Computed values

According to G0W0@ωB97X-D3(BJ)//ωB97X-D3(BJ), gaseous Al(OEt)3 (name: triethoxoaluminium) (remark: not checked against measurements) has a binding energy of occupied level 8, counted from the highest, with levels of like energy grouped of 15.8 eV, a binding energy of occupied level 9, counted from the highest, with levels of like energy grouped of 16.3 eV, a binding energy of occupied level 10, counted from the highest, with levels of like energy grouped of 16.7 eV, a binding energy of occupied level 11, counted from the highest, with levels of like energy grouped of 20.4 eV, a binding energy of occupied level 12, counted from the highest, with levels of like energy grouped of 23.9 eV and a binding energy of occupied level 13, counted from the highest, with levels of like energy grouped of 30.3 eV.